Computed values

We ran PET-OMat-S (machine-learned potential) on AsNiSe (Immm) (remark: doubtful: it relaxed to a cell whose proportions differ from the given one's by over 8%) and found that its formation energy from the elements is -0.1 eV per atom.

We ran r2SCAN on In3La (Pm-3m) and found that its D(E) averaged from about 0.2 eV below to about 0.2 eV above EF is 0.511 states/eV per atom and its ⟨vF⟩ is 6.193 10⁵ m/s.

When Cu2MnTiTe4 (I-42m) (at 4 GPa) is calculated with PBE, the maximum local spin moment is 3.901 Bohr magnetons.

When CoCuInSb (Pmn21) (-1.2% (001) biaxial strain) is calculated with PBE, the cell volume per atom is 18 Å3/atom.

When CsNiCl3 (cesium nickel trichloride) (P63/mmc) (uniaxial [0001] strain of -1.2%) is calculated with PBEsol+U, the net magnetization is 0.4 μB per atom.

We ran rev-vdW-DF2 on MoNbSe4 (P-6m2) (+1.5% biaxial strain parallel to (0001), zero out-of-plane strain) and found that its D(E) averaged from about 0.2 eV below to about 0.2 eV above EF is 0.486 states/eV per atom, its E_strained − E_unstrained is 5.352 meV/atom and its mean biaxial stress (tension positive) is 2.857 GPa.

When Na2CrP2O8 (Pba2) is calculated with PBE+U, the cell volume per atom is 14 Å3/atom.

We ran PBEsol on Cs4S4Se (P-43m) (+1.5% (111) biaxial strain) (remark: without LO-TO splitting) and found that its highest Γ-point phonon frequency is 278 cm-1.

We ran PBE on PbTe (lead(II) telluride) (P63/mmc) (-4.5% (0001) biaxial strain) and found that its εzz (z normal to the (0001) plane) is 3.989 %.

When CGe5 (P3m1) is calculated with PBEsol, the formation energy from the elements is 0.4 eV per atom.

We ran PBE on NaAuH2O2 (Pm) (at 12 GPa) (remark: doubtful: the cell isn't fully relaxed) and found that its cell volume per atom is 10 Å3/atom.

When CN4Zr5 (R-3m) is calculated with RPBE, the formation energy from the elements is -1.6 eV per atom.

We ran PBEsol on GeSi3O8 (C2) (-1.5% uniaxial strain along [010]) and found that its lattice constant a is 7.126 Å, its unit-cell edge length b is 7.003 Å, its c-axis lattice parameter is 7.005 Å, its volumetric mass density is 2.706 g/cm^3, its mean nearest-neighbour (NN) spacing is 1.634 Å and its shortest center-to-vertex distance in the Ge coordination polyhedron is 1.741 Å.

When NiPtW2 (Pmmm) is calculated with EAM (force field), the cell volume per atom is 15 Å3/atom.

We ran PBEsol on Cd2CuMn (P4/mmm) and found that its net magnetization is 0.9 μB per atom.

When tetragonal perovskite barium titanium oxide is calculated with PBE, the calculated band-gap energy is 1.9 eV. As measured, it has a band gap of 3.3 eV (perovskite, approximate).